Calculated properties

| Formula | Case | Functional | Remark | Result |
|---|---|---|---|---|
| gas-phase reaction PH2Me → PH2 + Me | - | a collision-limit estimate on ωB97M-V//PBE0-D3(BJ) | not checked against measurements | upper limit of log10 k∞ (k∞ in s⁻¹) at 200 °C -15.7; upper limit of log10 k∞ (k∞ in s⁻¹) at 300 °C -9.8; upper limit of log10 k∞ (k∞ in s⁻¹) at 400 °C -5.7 |
| the gas-phase reaction Zr(OMe)4(OMe2) → Zr(OMe)4 + Me2O | - | a collision-limit estimate on ωB97M(2)//PBE0-D3(BJ) | not checked against measurements | upper limit of log10 k∞ (k∞ in s⁻¹) at 200 °C 12.2; upper limit of log10 k∞ (k∞ in s⁻¹) at 300 °C 13.1 |
| gas-phase reaction MoF5(NHtBu) → MoF5 + NHtBu | - | a collision-limit estimate on ωB97M-V//PBE0-D3(BJ) | not checked against measurements; unsure, as CCSD(T) disagrees | upper limit of log10 k∞ (k∞ in s⁻¹) at 200 °C -0.5; upper limit of log10 k∞ (k∞ in s⁻¹) at 300 °C 3.2; upper limit of log10 k∞ (k∞ in s⁻¹) at 400 °C 5.8 |
| gas-phase reaction AlMeCl2(NH3) → AlMeCl2 + NH3 | - | a collision-limit estimate on r²SCAN-D4//PBE0-D3(BJ) | not checked against measurements | upper limit of log10 k∞ (k∞ in s⁻¹) at 200 °C 2.3; upper limit of log10 k∞ (k∞ in s⁻¹) at 300 °C 4.9; upper limit of log10 k∞ (k∞ in s⁻¹) at 400 °C 6.7 |
| gas-phase reaction ReCp(C2Me2)(CO)2 → ReCp(C2Me2)(CO) + CO | C2Me2: 2-butyne | a collision-limit estimate on ωB97M(2)//PBE0-D3(BJ) | not checked against measurements | upper limit of log10 k∞ (k∞ in s⁻¹) at 200 °C 3.3; upper limit of log10 k∞ (k∞ in s⁻¹) at 300 °C 6.0; upper limit of log10 k∞ (k∞ in s⁻¹) at 400 °C 7.9 |
| gas-phase reaction [Zn(NEt2)2]2 → 2 Zn(NEt2)2 | - | a collision-limit estimate on r²SCAN-D4//PBE0-D3(BJ) | not checked against measurements | upper limit of log10 k∞ (k∞ in s⁻¹) at 200 °C 6.2; upper limit of log10 k∞ (k∞ in s⁻¹) at 300 °C 8.6; upper limit of log10 k∞ (k∞ in s⁻¹) at 400 °C 10.3 |
| gas-phase reaction Ru(C6H6)(chd) → Ru(C6H6) + chd | chd: 1,3-cyclohexadiene | a collision-limit estimate on ωB97M-V//PBE0-D3(BJ) | not checked against measurements; unsure, as CCSD(T) disagrees | upper limit of log10 k∞ (k∞ in s⁻¹) at 200 °C -16.3; upper limit of log10 k∞ (k∞ in s⁻¹) at 300 °C -9.9; upper limit of log10 k∞ (k∞ in s⁻¹) at 400 °C -5.5 |
| gas-phase reaction Ir(thd)(C2H4)2 → Ir(C2H4)2 + thd | thd: 2,2,6,6-tetramethyl-3,5-heptanedionato | a collision-limit estimate on PBE0-D3(BJ) | not checked against measurements | upper limit of log10 k∞ (k∞ in s⁻¹) at 200 °C -18.8; upper limit of log10 k∞ (k∞ in s⁻¹) at 300 °C -11.6; upper limit of log10 k∞ (k∞ in s⁻¹) at 400 °C -6.6 |
| gas-phase reaction SbH2(OtBu) → SbH2 + OtBu | - | a collision-limit estimate on PBE0-D3(BJ) | not checked against measurements | upper limit of log10 k∞ (k∞ in s⁻¹) at 200 °C -9.6; upper limit of log10 k∞ (k∞ in s⁻¹) at 300 °C -4.7; upper limit of log10 k∞ (k∞ in s⁻¹) at 400 °C -1.3 |
| gas-phase reaction LaCp2(OSiMe3) → LaCp2 + OSiMe3 | - | a collision-limit estimate on r²SCAN-D4//PBE0-D3(BJ) | not checked against measurements | upper limit of log10 k∞ (k∞ in s⁻¹) at 200 °C -39.5; upper limit of log10 k∞ (k∞ in s⁻¹) at 300 °C -29.4; upper limit of log10 k∞ (k∞ in s⁻¹) at 400 °C -22.3 |
| gas-phase reaction In(NHMe)3 → In(NHMe)2 + NHMe | - | a collision-limit estimate on ωB97M(2)//PBE0-D3(BJ) | not checked against measurements | upper limit of log10 k∞ (k∞ in s⁻¹) at 200 °C -10.3; upper limit of log10 k∞ (k∞ in s⁻¹) at 300 °C -5.1; upper limit of log10 k∞ (k∞ in s⁻¹) at 400 °C -1.5 |
| gas-phase reaction SnCl3(OSiH3) → SnCl2(OSiH3) + Cl | - | a collision-limit estimate on CCSD(T)//PBE0-D3(BJ) | not checked against measurements | upper limit of log10 k∞ (k∞ in s⁻¹) at 200 °C -21.5; upper limit of log10 k∞ (k∞ in s⁻¹) at 300 °C -14.7; upper limit of log10 k∞ (k∞ in s⁻¹) at 400 °C -10.0 |
| the gas-phase reaction IrF5 → IrF4 + F | - | a collision-limit estimate on ωB97M-V//PBE0-D3(BJ) | not checked against measurements | upper limit of log10 k∞ (k∞ in s⁻¹) at 200 °C -2.6; upper limit of log10 k∞ (k∞ in s⁻¹) at 300 °C 0.7; upper limit of log10 k∞ (k∞ in s⁻¹) at 400 °C 3.0 |
| gas-phase reaction Cr(CO)5(NMe3) → Cr(CO)5 + NMe3 | - | a collision-limit estimate on ωB97M(2)//PBE0-D3(BJ) | not checked against measurements | upper limit of log10 k∞ (k∞ in s⁻¹) at 200 °C 3.4; upper limit of log10 k∞ (k∞ in s⁻¹) at 300 °C 6.2; upper limit of log10 k∞ (k∞ in s⁻¹) at 400 °C 8.2 |
| gas-phase reaction LiMe → Li + Me | - | a collision-limit estimate on r²SCAN-D4//PBE0-D3(BJ) | not checked against measurements | upper limit of log10 k∞ (k∞ in s⁻¹) at 200 °C -3.7; upper limit of log10 k∞ (k∞ in s⁻¹) at 300 °C -0.3; upper limit of log10 k∞ (k∞ in s⁻¹) at 400 °C 2.1 |
| gas-phase reaction InBr3(NHMe2) → InBr3 + HNMe2 | - | a collision-limit estimate on ωB97M-V//PBE0-D3(BJ) | not checked against measurements | upper limit of log10 k∞ (k∞ in s⁻¹) at 200 °C 3.3; upper limit of log10 k∞ (k∞ in s⁻¹) at 300 °C 5.9; upper limit of log10 k∞ (k∞ in s⁻¹) at 400 °C 7.8 |
| gas-phase reaction Si(nPr)(OMe)3 → Si(nPr)(OMe)2 + OMe | - | a collision-limit estimate on ωB97M-V//PBE0-D3(BJ) | not checked against measurements | upper limit of log10 k∞ (k∞ in s⁻¹) at 200 °C -36.9; upper limit of log10 k∞ (k∞ in s⁻¹) at 300 °C -27.1; upper limit of log10 k∞ (k∞ in s⁻¹) at 400 °C -20.2 |
| gas-phase reaction SnH3(NEt2) → SnH3 + NEt2 | - | a collision-limit estimate on CCSD(T)//PBE0-D3(BJ) | not checked against measurements | upper limit of log10 k∞ (k∞ in s⁻¹) at 200 °C -9.6; upper limit of log10 k∞ (k∞ in s⁻¹) at 300 °C -4.7; upper limit of log10 k∞ (k∞ in s⁻¹) at 400 °C -1.3 |
| the gas-phase reaction CH3Cl → CH2Cl + H | - | a collision-limit estimate on PBE0-D3(BJ) | not checked against measurements | upper limit of log10 k∞ (k∞ in s⁻¹) at 200 °C -26.8; upper limit of log10 k∞ (k∞ in s⁻¹) at 300 °C -19.0; upper limit of log10 k∞ (k∞ in s⁻¹) at 400 °C -13.6 |
| the gas-phase reaction WCl5(OH) → WCl4(OH) + Cl | - | a collision-limit estimate on CCSD(T)//PBE0-D3(BJ) | not checked against measurements | upper limit of log10 k∞ (k∞ in s⁻¹) at 200 °C -4.6; upper limit of log10 k∞ (k∞ in s⁻¹) at 300 °C -0.8; upper limit of log10 k∞ (k∞ in s⁻¹) at 400 °C 1.8 |
| gas-phase reaction Te(vinyl)Cl → TeCl + vinyl | - | a collision-limit estimate on ωB97M(2)//PBE0-D3(BJ) | not checked against measurements; spin-orbit coupling is treated only roughly | upper limit of log10 k∞ (k∞ in s⁻¹) at 200 °C -10.7; upper limit of log10 k∞ (k∞ in s⁻¹) at 300 °C -5.7; upper limit of log10 k∞ (k∞ in s⁻¹) at 400 °C -2.2 |
| gas-phase reaction CHI3 → CI3 + H | - | a collision-limit estimate on PBE0-D3(BJ) | not checked against measurements | upper limit of log10 k∞ (k∞ in s⁻¹) at 200 °C -23.4; upper limit of log10 k∞ (k∞ in s⁻¹) at 300 °C -16.3; upper limit of log10 k∞ (k∞ in s⁻¹) at 400 °C -11.4 |
| gas-phase reaction Bi(SH)3 → Bi(SH)2 + SH | - | a collision-limit estimate on r²SCAN-D4//PBE0-D3(BJ) | not checked against measurements | upper limit of log10 k∞ (k∞ in s⁻¹) at 200 °C -7.0; upper limit of log10 k∞ (k∞ in s⁻¹) at 300 °C -2.8; upper limit of log10 k∞ (k∞ in s⁻¹) at 400 °C 0.2 |
| gas-phase reaction As(iBu)Cl2 → AsCl2 + iBu | - | a collision-limit estimate on CCSD(T)//PBE0-D3(BJ) | not checked against measurements | upper limit of log10 k∞ (k∞ in s⁻¹) at 200 °C -9.0; upper limit of log10 k∞ (k∞ in s⁻¹) at 300 °C -3.9; upper limit of log10 k∞ (k∞ in s⁻¹) at 400 °C -0.3 |
| the gas-phase reaction Mo(iPr)F5 → MoF5 + iPr | - | a collision-limit estimate on PBE0-D3(BJ) | not checked against measurements | upper limit of log10 k∞ (k∞ in s⁻¹) at 200 °C 9.4; upper limit of log10 k∞ (k∞ in s⁻¹) at 300 °C 11.3; upper limit of log10 k∞ (k∞ in s⁻¹) at 400 °C 12.5 |
| gas-phase reaction YCp3 → YCp2 + Cp | - | a collision-limit estimate on PBE0-D3(BJ) | not checked against measurements | upper limit of log10 k∞ (k∞ in s⁻¹) at 200 °C -21.3; upper limit of log10 k∞ (k∞ in s⁻¹) at 300 °C -13.9; upper limit of log10 k∞ (k∞ in s⁻¹) at 400 °C -8.7 |
| the gas-phase reaction WHCl5 → WCl5 + H | - | a collision-limit estimate on r²SCAN-D4//PBE0-D3(BJ) | not checked against measurements; spin-orbit coupling is treated only roughly | upper limit of log10 k∞ (k∞ in s⁻¹) at 200 °C -0.3; upper limit of log10 k∞ (k∞ in s⁻¹) at 300 °C 2.5; upper limit of log10 k∞ (k∞ in s⁻¹) at 400 °C 4.5 |
| the gas-phase reaction GaBr3(NH3) → GaBr3 + NH3 | - | a collision-limit estimate on PBE0-D3(BJ) | not checked against measurements | upper limit of log10 k∞ (k∞ in s⁻¹) at 200 °C 4.0; upper limit of log10 k∞ (k∞ in s⁻¹) at 300 °C 6.3; upper limit of log10 k∞ (k∞ in s⁻¹) at 400 °C 7.9 |
| gas-phase reaction PCl2I → PCl2 + I | - | a collision-limit estimate on ωB97M-V//PBE0-D3(BJ) | not checked against measurements | upper limit of log10 k∞ (k∞ in s⁻¹) at 200 °C -3.3; upper limit of log10 k∞ (k∞ in s⁻¹) at 300 °C 0.1; upper limit of log10 k∞ (k∞ in s⁻¹) at 400 °C 2.5 |
| the gas-phase reaction Al(OtBu)3 → Al(OtBu)2 + OtBu | - | a collision-limit estimate on PBE0-D3(BJ) | not checked against measurements | upper limit of log10 k∞ (k∞ in s⁻¹) at 200 °C -30.0; upper limit of log10 k∞ (k∞ in s⁻¹) at 300 °C -21.0; upper limit of log10 k∞ (k∞ in s⁻¹) at 400 °C -14.7 |
| gas-phase reaction B(OH)2 → B(OH) + OH | - | a collision-limit estimate on ωB97M-V//PBE0-D3(BJ) | not checked against measurements | upper limit of log10 k∞ (k∞ in s⁻¹) at 200 °C -26.2; upper limit of log10 k∞ (k∞ in s⁻¹) at 300 °C -18.5; upper limit of log10 k∞ (k∞ in s⁻¹) at 400 °C -13.1 |
| gas-phase reaction TaMe5 → TaMe4 + Me | - | a collision-limit estimate on CCSD(T)//PBE0-D3(BJ) | not checked against measurements | upper limit of log10 k∞ (k∞ in s⁻¹) at 200 °C -6.7; upper limit of log10 k∞ (k∞ in s⁻¹) at 300 °C -2.2; upper limit of log10 k∞ (k∞ in s⁻¹) at 400 °C 1.0 |